First-principles data

[DFT-HSE06] indium gallium zinc oxide (ZnInGaO4) (R3m), Sr substitutional on Ga (remark: a further charge may be stable; not checked against measurements): maximum stable charge state = 0.00 e, lowest stable charge state = -1 e